Relaxed structures from a DFT study of an O vacancy near the interface of SiO2 on the polar faces of Al0.25Ga0.75N

They can include metastable forms and reference structures, such as a clean host or a free molecule. Learned potentials proposed many of the starting structures, and made any amorphous part.

A periodic cell (Al20Ga59H6N75O72Si33), relaxed in r2SCAN:
265
Lattice="11.4786 0 0 -0.4415 11.4701 0 0.8757 -0.6175 24.9292" pbc="T T T"
N 8.52 7.188 0.509
N 2.333 8.848 0.467
N 4.667 11.084 0.588
N 9.448 4.168 0.687
N 3.336 5.73 0.734
N 0.199 6.453 0.725
N 5.45 7.961 0.699
N 6.277 4.91 0.753
N 1.926 0.432 0.889
N 10.424 1.143 0.93
N 7.274 1.922 0.865
N 1.082 3.407 0.857
N 10.794 9.578 0.857
N 7.829 10.357 0.859
N 4.182 2.708 0.952
Ga 10.335 7.726 1.244
Ga 4.134 9.327 1.233
Ga 3.795 0.863 1.323
Ga 8.074 5.414 1.264
Ga 1.962 7.045 1.285
Ga 7.257 8.542 1.319
Al 1.094 10.081 1.298
Ga 6.831 0.107 1.359
Ga 9.065 2.404 1.411
Ga 2.837 3.985 1.434
Ga 11.2 4.708 1.354
Al 5.064 6.195 1.386
Al 0.641 1.673 1.47
Ga 5.959 3.185 1.504
Al 9.534 10.872 1.452
N 8.106 5.467 3.248
N 10.343 7.743 3.221
N 4.176 9.253 3.237
N 1.17 10.003 3.212
N 6.841 0.112 3.309
N 3.797 0.874 3.296
N 0.695 1.667 3.33
N 11.24 4.71 3.296
N 5.077 6.243 3.287
N 2.041 7.039 3.266
N 7.228 8.507 3.267
N 9.517 10.818 3.32
N 9.046 2.424 3.353
N 5.981 3.223 3.413
N 2.879 4.017 3.366
Ga 2.019 0.349 3.886
Ga 10.397 1.145 3.945
Ga 9.464 4.228 3.935
Al 6.393 4.994 3.92
Al 3.331 5.772 3.911
Ga 0.235 6.505 3.883
Ga 8.588 7.242 3.898
Al 5.496 8.014 3.88
Al 2.454 8.786 3.898
Ga 10.853 9.523 3.878
Ga 7.735 10.3 3.92
Ga 4.647 11.044 3.937
Ga 7.285 1.894 3.975
Ga 4.196 2.674 3.951
Ga 1.103 3.457 3.958
N 2.032 0.363 5.829
N 6.422 4.987 5.811
N 3.319 5.787 5.81
N 8.624 7.267 5.85
N 5.512 8.056 5.798
N 2.502 8.77 5.827
N 10.869 9.539 5.822
N 10.416 1.139 5.874
N 7.29 1.86 5.91
N 4.211 2.673 5.89
N 1.088 3.473 5.887
N 9.538 4.238 5.88
N 0.284 6.483 5.853
N 7.724 10.338 5.87
N 4.699 11.032 5.911
Al 2.022 7.017 6.433
Al 6.879 0.109 6.496
Ga 3.79 0.867 6.484
Ga 0.716 1.648 6.484
Ga 9.081 2.42 6.473
Ga 5.998 3.203 6.493
Ga 2.88 3.988 6.453
Al 11.28 4.734 6.458
Ga 8.175 5.485 6.517
Ga 5.106 6.257 6.479
Ga 10.407 7.77 6.474
Ga 7.293 8.542 6.492
Al 4.236 9.281 6.475
Ga 1.148 10.059 6.477
Ga 9.529 10.808 6.465
N 11.299 4.722 8.339
N 2.045 7.01 8.339
N 6.911 0.126 8.396
N 3.789 0.912 8.439
N 0.785 1.611 8.419
N 9.095 2.408 8.391
N 2.938 3.961 8.381
N 10.405 7.799 8.416
N 4.301 9.258 8.421
N 1.177 10.123 8.438
N 9.555 10.802 8.389
N 5.987 3.235 8.451
N 8.145 5.462 8.469
N 5.179 6.244 8.459
N 7.292 8.52 8.453
Al 4.229 2.705 8.941
Ga 10.444 1.122 9.004
Ga 7.335 1.926 9.044
Ga 1.153 3.443 9.009
Ga 9.542 4.191 9.017
Ga 3.385 5.729 9.03
Ga 0.245 6.507 8.985
Ga 2.469 8.799 8.956
Ga 4.708 11.114 9.003
Al 2.075 0.389 9.079
Al 6.432 4.961 9.127
Ga 8.655 7.252 9.09
Al 5.599 7.981 9.054
Ga 10.873 9.58 9.124
Ga 7.816 10.316 9.078
N 4.206 2.742 10.773
N 10.477 1.177 10.876
N 1.147 3.415 10.932
N 9.563 4.138 10.922
N 0.309 6.551 10.92
N 2.54 8.765 10.947
N 2.12 0.406 11.021
N 7.377 1.917 11.017
N 3.333 5.783 11.002
N 8.678 7.237 11.031
N 5.566 8.014 11.01
N 7.868 10.314 11.018
N 4.716 11.064 11.021
N 6.417 4.935 11.097
N 10.925 9.602 11.058
Al 4.27 9.293 11.204
Al 2.026 7.025 11.277
Ga 3.909 1.014 11.548
Al 0.721 1.659 11.508
Al 9.175 2.389 11.54
Ga 11.326 4.719 11.534
Ga 6.984 0.12 11.598
Ga 5.929 3.08 11.562
Ga 2.884 3.945 11.626
Ga 8.27 5.411 11.638
Ga 7.389 8.531 11.603
Ga 1.211 10.077 11.692
Ga 5.085 6.213 11.802
Ga 10.46 7.805 11.755
Ga 9.646 10.92 11.877
O 5.046 1.839 13.014
H 2.971 3.885 13.141
O 0.522 1.481 13.208
O 9.348 2.08 13.228
O 11.384 5.12 13.295
H 10.451 7.866 13.283
O 7.046 -0.186 13.428
O 8.67 5.177 13.373
O 1.517 9.571 13.425
O 7.223 8.625 13.494
O 4.927 6.119 13.635
Si 10.521 1.086 13.761
Si 10.057 5.162 14.192
Si 6.751 9.936 14.195
O 3.161 7.763 14.524
Si 5.07 2.226 14.609
O 6.242 3.369 14.684
Si 2.462 9.229 14.66
O 3.685 10.336 14.66
Si 4.004 6.412 14.932
O 3.607 2.708 15.085
O 10.086 3.919 15.217
O 2.891 5.24 15.205
O 10.02 6.477 15.18
O 10.65 1.327 15.384
O 5.454 0.962 15.556
O 6.068 9.969 15.62
O 1.059 3.226 15.728
Si 2.584 3.751 15.796
O 7.608 5.566 15.809
Si 4.685 10.88 15.817
Si 10.98 2.824 15.967
Si 6.968 4.061 15.974
O 1.751 9.326 16.088
Si 8.817 6.608 16.227
O 4.86 6.617 16.345
O 8.46 8.21 16.397
O 7.973 2.983 16.623
O 10.739 9.597 16.638
O 5.754 4.265 17.035
Si 0.723 9.317 17.308
Si 9.266 9.337 17.261
O 4.128 10.58 17.281
O 2.913 3.763 17.361
O 8.35 10.671 17.419
O 10.446 2.861 17.52
Si 5.414 5.733 17.634
O 9.297 6.159 17.709
Si 8.875 2.869 17.97
O 0.792 7.874 18.057
O 1.136 10.497 18.362
O 6.761 6.212 18.456
Si 8.149 -0.064 18.745
O 8.531 1.493 18.731
Si 2.97 4.551 18.748
O 4.248 5.558 18.738
O 6.568 -0.264 18.771
O 9.618 8.892 18.781
Si 4.543 10.985 18.804
Si 8.271 5.701 18.878
O 8.431 4.084 18.968
O 1.653 5.469 18.961
O 4.268 0.928 19.125
Si 1.207 6.974 19.344
O 3.121 3.372 19.834
O 4.127 9.757 19.779
Si 1.396 -0.455 19.9
O 2.473 7.681 20.062
Si 9.637 9.809 20.13
O 8.3 10.705 20.088
O 1.928 1.054 20.167
Si 3.38 1.816 20.16
O 8.753 6.369 20.266
O 11.418 6.824 20.347
O 10.864 10.859 20.252
Si 3.039 9.032 20.741
O 1.795 10.061 20.899
Si 9.991 7.071 21.043
O 9.729 8.664 21.249
O 4.254 1.889 21.52
O 5.814 -0.226 22.044
O 3.585 8.649 22.226
Si 5.24 1.173 22.569
O 10.008 6.448 22.558
O 5.374 4.22 23.228
O 6.127 8.663 23.157
O 6.439 1.96 23.336
O 11.487 4.315 23.272
O 1.541 7.329 23.29
O 10.255 1.924 23.382
O 8.797 4.087 23.393
O 2.777 4.712 23.361
O 7.385 6.265 23.425
O 1.595 0.882 23.504
Ga 6.044 10.411 23.501
O 8.237 -0.549 23.556
O 4.676 6.638 23.56
O 8.716 8.342 23.627
Si 2.708 8.378 23.584
O 10.368 10.348 23.601
O 4.176 0.631 23.744
Ga 7.034 3.729 23.729
Ga 1.213 5.58 23.7
Si 8.935 6.756 23.718
O 2.03 9.867 23.723
Si 10.239 3.47 23.798
Ga 11.326 0.59 23.879
Si 4.227 5.094 23.862
Si 6.148 7.268 23.853
Si 8.896 9.876 24.015
Si 2.756 -0.051 24.062
H 8.12 1.273 24.769
H 1.986 2.78 24.76
H 11.619 9.051 24.765
H 5.154 2.125 24.867

A periodic cell (Al20Ga59H6N75O72Si33, charge +1, net moment 1 μB), relaxed in r2SCAN:
265
Lattice="11.4786 0 0 -0.4415 11.4701 0 0.8757 -0.6175 24.9292" pbc="T T T"
N 8.517 7.176 0.508
N 2.333 8.836 0.469
N 4.664 11.073 0.589
N 9.447 4.157 0.69
N 3.334 5.719 0.733
N 0.198 6.442 0.725
N 5.446 7.949 0.698
N 6.275 4.898 0.756
N 1.923 0.421 0.894
N 10.42 1.132 0.935
N 7.271 1.91 0.87
N 1.079 3.396 0.859
N 10.79 9.565 0.861
N 7.824 10.345 0.864
N 4.179 2.697 0.956
Ga 10.332 7.713 1.238
Ga 4.131 9.316 1.227
Ga 3.792 0.852 1.317
Ga 8.071 5.402 1.258
Ga 1.961 7.033 1.28
Ga 7.253 8.53 1.314
Al 1.091 10.069 1.292
Ga 6.827 0.095 1.356
Ga 9.062 2.393 1.41
Ga 2.834 3.974 1.431
Ga 11.197 4.697 1.351
Al 5.061 6.183 1.382
Al 9.531 10.86 1.45
Al 0.638 1.661 1.47
Ga 5.956 3.173 1.502
N 8.103 5.451 3.248
N 10.341 7.728 3.222
N 4.172 9.238 3.238
N 1.166 9.989 3.214
N 6.838 0.098 3.313
N 3.793 0.86 3.298
N 0.69 1.653 3.335
N 11.237 4.694 3.298
N 5.073 6.228 3.288
N 2.038 7.023 3.267
N 7.224 8.492 3.268
N 9.514 10.804 3.324
N 9.042 2.41 3.358
N 5.977 3.208 3.416
N 2.875 4.002 3.368
Ga 2.016 0.335 3.878
Ga 10.393 1.132 3.94
Ga 4.191 2.659 3.946
Ga 9.461 4.214 3.93
Al 6.39 4.979 3.915
Al 3.328 5.756 3.905
Ga 0.233 6.489 3.874
Ga 8.584 7.225 3.888
Al 5.491 7.999 3.872
Al 2.452 8.77 3.89
Ga 10.85 9.507 3.869
Ga 7.731 10.284 3.912
Ga 4.642 11.028 3.929
Ga 7.28 1.881 3.97
Ga 1.1 3.443 3.953
N 2.028 0.348 5.83
N 6.419 4.969 5.813
N 3.315 5.768 5.81
N 8.619 7.246 5.847
N 5.505 8.037 5.798
N 2.499 8.752 5.827
N 10.865 9.521 5.824
N 10.411 1.123 5.881
N 7.286 1.844 5.913
N 4.207 2.656 5.892
N 1.085 3.455 5.89
N 9.534 4.219 5.884
N 0.281 6.462 5.853
N 7.719 10.32 5.873
N 4.693 11.015 5.912
Ga 2.876 3.97 6.447
Al 2.018 6.998 6.424
Al 6.87 0.094 6.482
Ga 3.787 0.85 6.475
Ga 0.714 1.632 6.474
Ga 9.074 2.405 6.465
Ga 5.993 3.187 6.487
Al 11.276 4.714 6.453
Ga 8.17 5.465 6.51
Ga 5.101 6.238 6.47
Ga 10.402 7.745 6.455
Ga 7.287 8.518 6.472
Al 4.232 9.264 6.466
Ga 1.149 10.041 6.458
Ga 9.524 10.79 6.451
N 11.293 4.698 8.343
N 2.042 6.988 8.338
N 6.899 0.111 8.393
N 3.783 0.893 8.441
N 0.777 1.592 8.426
N 9.089 2.389 8.397
N 2.931 3.939 8.384
N 10.399 7.771 8.405
N 7.285 8.493 8.443
N 4.297 9.239 8.426
N 1.179 10.103 8.431
N 9.548 10.783 8.396
N 5.982 3.214 8.454
N 8.141 5.44 8.473
N 5.174 6.221 8.457
Al 4.224 2.686 8.938
Ga 2.467 8.775 8.945
Ga 10.44 1.115 8.968
Ga 7.325 1.908 9.04
Ga 1.151 3.426 9.005
Ga 9.536 4.174 9.015
Ga 3.382 5.707 9.024
Ga 0.243 6.483 8.971
Al 5.592 7.955 9.042
Ga 7.787 10.286 9.025
Ga 4.697 11.095 8.995
Al 2.073 0.368 9.069
Al 6.425 4.94 9.123
Ga 8.649 7.229 9.078
Ga 10.885 9.542 9.066
N 4.199 2.721 10.775
N 10.469 1.156 10.881
N 1.134 3.387 10.94
N 9.56 4.106 10.932
N 0.303 6.532 10.911
N 2.532 8.743 10.947
N 2.112 0.386 11.022
N 7.374 1.894 11.025
N 3.329 5.759 11.003
N 8.674 7.216 11.025
N 5.562 7.993 11.001
N 10.936 9.568 11.027
N 7.837 10.284 10.988
N 4.709 11.043 11.033
N 6.412 4.914 11.099
Al 4.263 9.268 11.194
Al 2.023 7 11.27
Al 0.732 1.633 11.496
Al 9.152 2.371 11.541
Ga 11.322 4.707 11.53
Ga 6.962 0.104 11.605
Ga 3.909 0.999 11.551
Ga 5.919 3.066 11.57
Ga 2.88 3.926 11.628
Ga 8.261 5.389 11.636
Ga 7.372 8.489 11.601
Ga 9.614 10.865 11.555
Ga 10.453 7.765 11.745
Ga 1.225 10.054 11.688
Ga 5.08 6.195 11.803
O 5.061 1.851 13.024
H 2.947 3.861 13.145
O 0.534 1.437 13.215
O 9.335 2.02 13.246
O 11.386 5.128 13.29
H 10.453 7.882 13.27
O 7.124 -0.194 13.431
O 8.679 5.168 13.369
O 1.495 9.598 13.432
O 7.211 8.613 13.487
O 4.944 6.141 13.635
Si 10.582 1.272 13.899
Si 10.062 5.2 14.193
Si 6.737 9.918 14.198
O 3.183 7.805 14.495
Si 5.084 2.251 14.622
O 6.256 3.392 14.697
Si 2.458 9.258 14.66
O 3.663 10.385 14.661
Si 4.023 6.458 14.929
O 3.619 2.742 15.095
O 10.103 3.95 15.215
O 2.914 5.284 15.205
O 10.02 6.514 15.173
O 10.712 1.438 15.492
O 5.471 0.978 15.554
O 6.037 9.963 15.611
O 1.084 3.321 15.78
Si 2.63 3.807 15.824
O 7.612 5.611 15.79
Si 4.673 10.904 15.824
Si 6.972 4.11 15.982
Si 11.015 2.959 16.075
O 1.754 9.333 16.088
Si 8.817 6.647 16.23
O 4.867 6.675 16.343
O 8.473 8.251 16.395
O 7.992 3.048 16.639
O 10.748 9.635 16.638
O 5.76 4.327 17.037
Si 0.729 9.338 17.316
Si 9.277 9.377 17.269
O 4.127 10.612 17.29
O 2.969 3.809 17.381
O 8.364 10.715 17.415
O 10.447 2.997 17.598
Si 5.417 5.796 17.639
O 9.294 6.178 17.705
Si 8.858 2.939 18.013
O 0.785 7.889 18.052
O 6.766 6.289 18.443
O 1.149 10.515 18.367
Si 8.162 -0.024 18.747
O 8.546 1.536 18.73
Si 4.997 -0.454 18.814
O 6.581 -0.228 18.761
Si 2.998 4.595 18.775
O 4.263 5.618 18.752
O 9.627 8.929 18.786
Si 8.261 5.76 18.888
O 8.383 4.14 19.003
O 1.668 5.498 18.97
O 4.285 0.961 19.135
Si 1.21 7.003 19.349
O 4.148 9.782 19.783
Si 1.412 -0.42 19.903
O 3.152 3.41 19.852
O 1.935 1.096 20.149
O 2.47 7.726 20.055
Si 9.651 9.846 20.139
O 8.316 10.747 20.087
Si 3.392 1.847 20.17
O 8.749 6.433 20.265
O 11.419 6.851 20.348
O 10.881 10.891 20.255
Si 3.052 9.065 20.746
O 1.823 10.113 20.907
Si 9.998 7.107 21.052
O 9.745 8.701 21.259
O 4.251 1.898 21.538
O 5.817 -0.223 22.041
O 3.588 8.662 22.228
Si 5.238 1.17 22.578
O 10.01 6.458 22.554
O 5.378 4.218 23.224
O 6.123 8.655 23.157
O 11.483 4.309 23.272
O 1.55 7.315 23.283
O 10.249 1.915 23.386
O 6.435 1.954 23.352
O 8.797 4.088 23.397
O 2.776 4.695 23.362
O 7.381 6.256 23.422
O 1.592 0.872 23.508
Ga 6.042 10.404 23.495
O 8.235 -0.557 23.561
O 4.668 6.632 23.559
O 8.708 8.333 23.63
Si 2.711 8.368 23.582
O 10.367 10.337 23.613
O 4.175 0.613 23.748
Ga 7.034 3.723 23.729
Ga 1.215 5.568 23.696
Si 8.932 6.745 23.715
O 2.02 9.852 23.734
Si 10.237 3.462 23.799
Si 6.144 7.259 23.849
Ga 11.323 0.582 23.881
Si 4.226 5.085 23.858
Si 8.892 9.866 24.018
Si 2.752 -0.064 24.064
H 8.117 1.263 24.773
H 1.985 2.766 24.763
H 11.615 9.04 24.768
H 5.155 2.115 24.87

A periodic cell (Al20Ga59H6N75O72Si33, charge -1, net moment 1 μB), relaxed in r2SCAN:
265
Lattice="11.4786 0 0 -0.4415 11.4701 0 0.8757 -0.6175 24.9292" pbc="T T T"
N 8.522 7.193 0.506
N 2.335 8.855 0.457
N 4.668 11.09 0.585
N 9.449 4.173 0.684
N 6.278 4.914 0.746
N 3.336 5.736 0.73
N 0.199 6.46 0.72
N 5.451 7.964 0.696
N 1.929 0.439 0.881
N 10.425 1.148 0.925
N 7.275 1.927 0.86
N 4.184 2.713 0.944
N 1.083 3.413 0.853
N 10.797 9.584 0.852
N 7.832 10.361 0.855
Ga 10.337 7.733 1.245
Ga 4.134 9.332 1.231
Ga 3.796 0.869 1.323
Ga 8.074 5.419 1.263
Ga 1.963 7.053 1.282
Ga 7.259 8.546 1.319
Al 1.098 10.087 1.294
Ga 6.834 0.113 1.358
Ga 9.066 2.41 1.411
Ga 2.839 3.99 1.434
Ga 11.2 4.715 1.354
Al 5.065 6.199 1.384
Al 0.642 1.678 1.467
Ga 5.96 3.19 1.501
Al 9.536 10.877 1.451
N 8.107 5.473 3.244
N 10.345 7.75 3.218
N 4.177 9.258 3.231
N 1.172 10.01 3.205
N 6.844 0.118 3.303
N 3.799 0.88 3.291
N 0.697 1.673 3.326
N 9.048 2.431 3.349
N 11.241 4.717 3.293
N 5.078 6.248 3.283
N 2.042 7.045 3.26
N 7.229 8.513 3.262
N 9.519 10.823 3.317
N 5.982 3.23 3.408
N 2.881 4.024 3.362
Ga 2.021 0.354 3.889
Ga 10.399 1.152 3.947
Ga 9.465 4.235 3.938
Al 6.394 5 3.922
Al 3.332 5.779 3.912
Ga 0.236 6.512 3.887
Ga 8.589 7.249 3.901
Al 5.497 8.02 3.88
Al 2.455 8.793 3.897
Ga 10.856 9.53 3.881
Ga 7.736 10.306 3.922
Ga 4.649 11.051 3.937
Ga 7.286 1.901 3.977
Ga 4.198 2.68 3.955
Ga 1.104 3.463 3.959
N 2.034 0.368 5.827
N 6.423 4.994 5.809
N 3.32 5.796 5.807
N 8.625 7.275 5.847
N 5.514 8.062 5.79
N 2.503 8.777 5.819
N 10.873 9.545 5.821
N 10.417 1.147 5.872
N 7.291 1.866 5.905
N 4.212 2.68 5.887
N 1.089 3.481 5.883
N 9.539 4.246 5.878
N 0.286 6.49 5.851
N 7.725 10.345 5.866
N 4.701 11.04 5.901
Al 2.025 7.028 6.44
Al 6.879 0.115 6.502
Ga 3.793 0.871 6.492
Ga 0.719 1.654 6.488
Ga 9.08 2.427 6.479
Ga 6.001 3.21 6.502
Ga 2.882 3.997 6.458
Al 11.282 4.742 6.463
Ga 8.175 5.495 6.525
Ga 5.108 6.267 6.488
Ga 10.407 7.777 6.483
Ga 7.293 8.55 6.501
Al 4.239 9.289 6.474
Ga 1.153 10.064 6.487
Ga 9.53 10.815 6.471
N 11.301 4.732 8.339
N 2.048 7.024 8.341
N 6.91 0.132 8.392
N 3.793 0.917 8.438
N 0.79 1.618 8.416
N 9.093 2.416 8.39
N 2.94 3.97 8.38
N 10.404 7.805 8.419
N 4.305 9.265 8.399
N 1.185 10.128 8.442
N 9.558 10.809 8.387
N 5.989 3.242 8.45
N 8.145 5.472 8.47
N 5.18 6.253 8.459
N 7.289 8.53 8.45
Al 4.231 2.711 8.944
Ga 10.445 1.13 9.007
Ga 1.155 3.45 9.014
Ga 9.54 4.2 9.023
Ga 3.386 5.74 9.04
Ga 0.249 6.518 8.997
Ga 2.49 8.811 8.977
Ga 4.713 11.111 9.025
Al 2.08 0.395 9.087
Ga 7.334 1.923 9.064
Al 6.432 4.969 9.136
Ga 8.648 7.268 9.109
Al 5.595 7.997 9.071
Ga 10.875 9.588 9.131
Ga 7.816 10.325 9.097
N 4.205 2.751 10.771
N 10.482 1.196 10.87
N 1.148 3.423 10.932
N 9.563 4.15 10.923
N 0.315 6.56 10.928
N 2.121 0.413 11.024
N 7.377 1.919 11.024
N 3.333 5.791 11.006
N 8.671 7.251 11.038
N 5.561 8.019 11.005
N 2.56 8.777 10.964
N 7.879 10.327 11.014
N 4.716 11.07 11.018
N 6.417 4.941 11.097
N 10.928 9.607 11.058
Al 2.032 7.039 11.296
Al 4.291 9.306 11.295
Al 0.722 1.667 11.514
Al 9.173 2.397 11.544
Ga 11.325 4.726 11.538
Ga 3.918 1.018 11.553
Ga 5.93 3.082 11.571
Ga 2.888 3.952 11.627
Ga 8.269 5.428 11.645
Ga 6.993 0.113 11.675
Ga 7.383 8.558 11.678
Ga 1.212 10.082 11.702
Ga 5.094 6.23 11.807
Ga 10.45 7.814 11.762
Ga 9.64 10.929 11.88
O 5.036 1.858 13.004
H 2.953 3.888 13.142
O 0.531 1.49 13.213
O 9.367 2.095 13.229
O 11.378 5.111 13.302
H 10.461 7.86 13.289
O 7.014 -0.189 13.447
O 8.665 5.154 13.375
O 1.491 9.53 13.424
O 7.18 8.656 13.483
O 4.91 6.08 13.632
Si 10.523 1.073 13.752
Si 10.049 5.147 14.198
Si 7.157 10.046 14.33
O 3.158 7.749 14.521
Si 5.069 2.202 14.61
O 3.653 10.34 14.63
O 6.241 3.349 14.693
Si 2.461 9.222 14.654
Si 4.001 6.401 14.93
O 3.604 2.708 15.071
O 10.082 3.912 15.232
O 2.877 5.237 15.21
O 10.007 6.465 15.183
O 10.653 1.313 15.378
O 5.433 0.943 15.547
O 6.088 9.949 15.584
O 1.055 3.217 15.735
Si 4.744 10.825 15.745
Si 2.582 3.741 15.787
O 7.606 5.53 15.823
Si 10.977 2.805 15.966
Si 6.965 4.027 15.985
O 1.738 9.297 16.081
Si 8.809 6.578 16.239
O 4.856 6.583 16.349
O 8.438 8.161 16.447
O 7.971 2.953 16.639
O 10.72 9.574 16.625
O 5.756 4.233 17.052
Si 9.244 9.325 17.247
O 4.146 10.556 17.226
Si 0.704 9.299 17.292
O 2.918 3.749 17.354
O 8.343 10.66 17.446
O 10.445 2.833 17.525
Si 5.415 5.707 17.634
O 9.306 6.107 17.712
Si 8.876 2.839 17.982
O 0.779 7.859 18.055
O 1.111 10.48 18.351
O 6.763 6.181 18.465
Si 2.969 4.535 18.738
O 4.251 5.536 18.745
Si 4.527 10.969 18.74
O 6.551 -0.262 18.795
Si 8.133 -0.082 18.76
O 8.534 1.472 18.759
O 9.62 8.884 18.774
Si 8.274 5.668 18.88
O 8.433 4.052 18.987
O 1.651 5.453 18.952
O 4.241 0.911 19.075
Si 1.204 6.958 19.333
O 4.101 9.758 19.746
O 3.104 3.352 19.825
Si 1.38 -0.474 19.887
Si 3.376 1.792 20.127
O 2.474 7.66 20.052
Si 9.628 9.796 20.12
O 8.282 10.679 20.105
O 1.924 1.03 20.165
O 8.756 6.347 20.267
O 11.423 6.803 20.349
O 10.849 10.855 20.252
Si 3.031 9.024 20.715
O 1.772 10.032 20.886
Si 9.993 7.059 21.034
O 9.733 8.65 21.241
O 4.267 1.868 21.48
O 5.811 -0.239 22.048
O 3.582 8.646 22.205
Si 5.242 1.17 22.549
O 10.011 6.447 22.558
O 5.369 4.216 23.23
O 6.127 8.666 23.16
O 6.443 1.961 23.312
O 11.489 4.317 23.27
O 1.538 7.339 23.287
O 10.256 1.928 23.38
O 8.796 4.086 23.388
O 2.775 4.722 23.358
O 7.387 6.269 23.422
O 1.594 0.889 23.501
Ga 6.046 10.414 23.505
O 8.239 -0.545 23.557
O 4.681 6.639 23.554
O 8.718 8.347 23.622
Si 2.71 8.386 23.567
O 10.37 10.351 23.597
O 4.173 0.653 23.731
Ga 7.033 3.726 23.722
Ga 1.21 5.589 23.695
Si 8.938 6.761 23.714
O 2.04 9.879 23.709
Si 10.239 3.473 23.796
Ga 11.327 0.593 23.875
Si 4.226 5.098 23.86
Si 6.151 7.271 23.852
Si 8.898 9.88 24.011
Si 2.76 -0.04 24.054
H 8.124 1.277 24.764
H 1.988 2.787 24.757
H 11.621 9.055 24.76
H 5.149 2.128 24.858
